DFT-r2SCAN gives Na₁₂Au₂CuAgO₈ (space group Amm2, #38) an energy of mixing from Na6AuCuO4 and Na6AuAgO4 in the Cmmm structure of 1.232 meV/atom.